Mg3P2 in Ia-3 was studied in HSE06, where its high-frequency dielectric constant ε_∞ equals 6.38, its refractive index n equals 2.53, its birefringence Δn equals 0.000, its below-gap reflectance equals 0.187 and its high-frequency polarizability α_∞ equals 16.6 Å³ per formula unit. Within r2SCAN+SOC, holes in MgIn2Se2S2 in #166 is found to have a Seebeck coefficient S at T = 600 K and doping concentration 1e+18 cm⁻³ of 777 μV/K, a Seebeck coefficient S at T = 600 K and doping concentration 1e+19 cm⁻³ of 579 μV/K, a Seebeck coefficient S at T = 600 K and doping concentration 1e+20 cm⁻³ of 381 μV/K and a Seebeck coefficient S at T = 600 K and doping concentration 1e+21 cm⁻³ of 184 μV/K.